{"formula": "otherwise Cl-covered Si(001) with a (2×1) reconstruction", "case": "reaction C2H4(g) → C2H4* (addition to dangling bonds; one C atom bonds to each site) at the two atoms of one dimer (bare Ge and bare Ge), surface cell area 2.36 nm²", "xc": "ωB97M-V//r2SCAN+rVV10 with a CCSD(T) cluster correction", "remark": "r2SCAN+rVV10 missed its lab check on barriers", "activation barrier (from the adsorbed state) [eV]": 0.40, "transition-state energy (relative to the separated reactants) [eV]": -0.57, "reverse barrier [eV]": 1.18}
{"formula": "reaction Ru(C6H6)(chd)* + O* → Ru(cyclo[CCHCHCHCHCH])(chd)* + OH* on Ru(0001)", "case": "chd: 1,3-cyclohexadiene", "xc": "optB88-vdW//rev-vdW-DF2", "remark": "this method puts whole depositions too far uphill", "reaction energy (each species adsorbed separately) [eV]": -1.73}
{"formula": "gas-phase abstraction reaction of Ga(C2H5)3 with OH to give Ga(C2H4)(C2H5)2 and H2O", "xc": "transition-state theory with Eckart tunneling on ωB97M-V//ωB97X-D3(BJ)", "remark": "in ωB97M-V at 300 °C it's limited by collisions, so only an upper bound; overstated, as the saddle lies below the reactants", "log10 of the reaction probability per collision (100 °C, high-pressure limit)": 0.0, "log10 of the reaction probability per collision (200 °C, high-pressure limit)": 0.0, "log10 of the reaction probability per collision (300 °C, high-pressure limit)": 0.0, "log10 of the reaction probability per collision (400 °C, high-pressure limit)": 0.0}
{"formula": "rhodium", "sg": "Fm-3m, No. 225", "case": "under (111)[-1-12] shear, all other stress components relaxed", "xc": "r2SCAN", "strain normal to the plane (at 21% shear strain) [%]": 3.9, "strain normal to the plane (at 24.5% shear strain) [%]": 5.2}
{"formula": "silicon carbide", "sg": "P6_3mc, No. 186", "case": "one N atom replacing one Si atom at the (0001)-plane stacking fault SF(4,1), polytype 4H, Zhdanov numbers along the outward normal of the Si face, net charge +1", "xc": "r2SCAN (VASP)", "remark": "not checked against measurements; uncertain by about 0.005 eV from the potential step across the fault", "segregation energy (on the site nearest the fault plane, negative if bound, from the bulk's cubic site, from the side of the polar fault on which the guest's energy is lower) [eV]": 0.121, "segregation energy (on the lowest site near the fault, negative if bound, from the bulk's cubic site, from the side of the polar fault on which the guest's energy is lower) [eV]": -0.018}
{"formula": "elementary step SiFCH3* + * → SiCH3* + F* on Mo(110)", "xc": "harmonic transition-state theory on r2SCAN+rVV10//rev-vdW-DF2", "remark": "the same calculation in rev-vdW-DF2 missed its lab check on barriers", "log10 of the forward rate constant in s⁻¹ (200 °C)": 10.7, "log10 of the forward rate constant in s⁻¹ (300 °C)": 11.1, "log10 of the forward rate constant in s⁻¹ (400 °C)": 11.4, "log10 of the backward rate constant in s⁻¹ (300 °C, per site at unit coverages)": 4.8}
{"formula": "α-cristobalite SiO2(101) with 4.9 Q³ silanols/nm²", "case": "reacted GeF4 (split into F3GeHO (with OH from the slab, with no bond to the surface) and F (on Si)), areal coverage of 0.61 per square nanometer", "xc": "r2SCAN on r2SCAN+rVV10 geometries", "remark": "other products may be lower", "shift of the vacuum level by the adsorbate (relative to the adsorbate-free surface) [eV]": 0.40}
{"formula": "a-In-Ga-O (cation ratio In:Ga = 2:1)", "case": "Ga atom (bonded to 5 O; 3.89 Å from the defect) at an O vacancy (charge +2; the missing O was bonded to 3 In and 1 Ga; nearest metals Ga at 2.1 Å, In at 2.2 Å, In at 2.6 Å, In at 2.6 Å and Ga at 3.3 Å)", "xc": "r2SCAN", "remark": "such values missed their lab check; a learned potential made the glass", "quadrupole coupling C_Q of ⁷¹Ga [MHz]": 11.8, "field-gradient asymmetry η": 0.48}
{"formula": "gas-phase dissociative electron attachment e⁻ + SiH2(OiPr) → SiH2 + OiPr⁻", "xc": "B2GP-PLYP-D3(BJ)//ωB97X-D3(BJ)", "remark": "not checked against measurements", "thermochemical threshold energy at 0 K [eV]": 2.11}
{"formula": "silicon-I", "case": "defect pair of H at an interstitial site and O at an interstitial site, charge 0, spin 1/2, about Cs symmetry, nucleus: Si with 4 Si at 2.34 to 2.36 Å, 5.67 Å from the atom with the most spin", "xc": "HSE06", "remark": "this charge is never the stable one; probably depends on the cell's size", "net spin on the atom (in its Voronoi cell) [electrons]": 0.006, "net s spin on the atom (in its PAW sphere) [electrons]": 0.003, "net p spin on the atom (in its PAW sphere) [electrons]": 0.001}
{"formula": "gas-phase reaction TaCl4(SH) → TaCl4 + SH", "xc": "a collision-limit estimate on r2SCAN-D4//PBE0-D3(BJ)", "remark": "not checked against measurements", "log10 of an upper bound on the high-pressure rate constant in s⁻¹ (200 °C)": -13.2, "log10 of an upper bound on the high-pressure rate constant in s⁻¹ (300 °C)": -7.8, "log10 of an upper bound on the high-pressure rate constant in s⁻¹ (400 °C)": -4.0}
{"formula": "gaseous Pt(SiH3)(CH3)2Cp", "xc": "ωB97X-D3(BJ)", "dipole moment [D]": 2.18}
{"formula": "the second intermediate in the aqueous cleavage of the Si-C bond of SiF3-CH3 (a cluster model of a low-k organosilicate) by water (helped by ethylenediamine)", "case": "3 further explicit waters, etchant at 1 mol/L, associative path; at this point: adduct", "xc": "ωB97M-V/SMD//B3LYP-D4", "Si-C Wiberg bond order (bond to the leaving group)": 0.70, "intrinsic atomic orbital charge on the central Si [e]": 1.82, "intrinsic atomic orbital charge on the leaving C [e]": -0.92}
{"formula": "wurtzite GaN", "sg": "P63mc", "case": "interstitial Ni, charge +1, spin 1/2, about Cs symmetry, nucleus: Ga with 4 N at 1.94 to 1.95 Å, 3.92 Å from the atom with the most spin, mean of 2 alike", "xc": "HSE06", "quadrupole coupling eQVzz/h of ⁶⁹Ga [MHz]": 11.6, "field-gradient asymmetry η": 0.37, "net spin on the atom (in its Voronoi cell) [electrons]": 0.007, "net s spin on the atom (in its PAW sphere) [electrons]": 0.003, "net p spin on the atom (in its PAW sphere) [electrons]": 0.005, "net d spin on the atom (in its PAW sphere) [electrons]": 0.001}
{"formula": "S adsorbed on clean Cu(110), coverage 11.2 nm⁻²", "case": "reaction 1/2 S2(g) → S(surface), surface unit cell of 0.72 nm²", "xc": "rev-vdW-DF2//r2SCAN+rVV10", "remark": "r2SCAN+rVV10 missed its lab check; a rebuilt layer, which a real surface needn't reach", "mean reaction energy (from zero up to this coverage) [eV]": -1.75, "mean reaction energy (from 8.4 per nm² up to this coverage) [eV]": -0.91}
{"formula": "monoclinic ZrO2", "sg": "P21/c", "case": "vacancy of O next to interstitial H, charge +1, at a 3-fold site of O, C1 symmetry, local vibrational mode: the highest of 2", "xc": "r2SCAN", "remark": "the H fills the vacancy", "share of the mode's kinetic energy (on the defect's H)": 0.98}
{"formula": "gas-phase reaction IrO2 → Ir + O2", "xc": "r2SCAN+rVV10//PBE0-D3(BJ)", "remark": "the same calculation in ωB97M-V missed its lab check on main-group barriers; the saddle lies below the separated products", "activation enthalpy at 298 K (one step) [kJ/mol]": 431.7}
{"formula": "the gas-phase reaction Si(CH3)3(N(CH3)2) → SiH(CH3)3 + CH3NCH2", "xc": "PBE0-D3(BJ)", "remark": "the same calculation in ωB97M-V missed its lab check on main-group barriers", "activation enthalpy at 298 K (one step) [kJ/mol]": 329.7, "activation entropy at 298 K and 1 bar (one step) [J/(mol K)]": -9}
{"formula": "the reaction Al(CH3)2Cl2* → Al(CH3)Cl2* + CH3* on Al-terminated RuAl(100)", "xc": "rev-vdW-DF2", "remark": "this method missed its lab check", "activation barrier from the adsorbed reactant [eV]": 0.39}
{"formula": "gas-phase dissociation Te(SiMe3)F → Te(SiMe3) + F", "xc": "CCSD(T)//ωB97X-D3(BJ)", "remark": "not checked against measurements", "bond dissociation energy at 0 K [eV]": 3.44}
{"formula": "cobalt disilicide", "sg": "Fm-3m, No. 225", "case": "Co excess of 0.2 at.%", "xc": "r2SCAN + transition-state theory with r2SCAN vibrations", "remark": "this method missed its lab check on diffusion in compounds; the vibrations may not be converged with the k-points; a lower path may exist", "log10 of the net-transport (not tracer) diffusivity of Si in cm²/s at 100 °C": -55.0, "log10 of the net-transport (not tracer) diffusivity of Si in cm²/s at 300 °C": -36.1, "log10 of the net-transport (not tracer) diffusivity of Si in cm²/s at 400 °C": -30.8, "prefactor of the net-transport (not tracer) diffusivity of Si [cm²/s]": 0.2}
{"formula": "one CO molecule on free-standing graphene with a ten-atom hole (two fused rings) whose 8 rim atoms each carry one H", "xc": "HSE06-D3(BJ) on r2SCAN+rVV10 geometries", "remark": "r2SCAN+rVV10 missed its lab check on the few such cases measured; partly strain, at r2SCAN+rVV10's lattice constant", "energy relative to the free gas (at the transition state for passing through) [eV]": 0.318, "barrier to pass through the sheet from its physisorption well [eV]": 0.47}
{"formula": "Sn-substitutional Cd in freestanding ML 1T-SnS2", "xc": "r2SCAN+rVV10", "remark": "a lower bound, as the guest's own compounds aren't counted; not checked against measurements", "formation energy when neutral (Sn-rich, with Cd from hcp Cd) [eV]": 2.03, "formation energy when neutral (S-rich, with Cd from hcp Cd) [eV]": 0.65}
{"formula": "Cu2O(100) with 5.6 bridging OH per nm² (a model of copper's native oxide)", "case": "reaction C6H11* + H2 → C6H12 + H* at a full inhibitor layer of 3-hexyne (bound by hexyne + H* → C6H11*; 2.8 per nm²), 1.43 nm² cell", "xc": "rev-vdW-DF2//r2SCAN+rVV10", "remark": "r2SCAN+rVV10 missed its lab check on layers' densities and losses; a spin crossing wasn't calculated", "activation barrier (from the adsorbed state) [eV]": 1.90, "transition-state energy (relative to the separated reactants) [eV]": 1.86}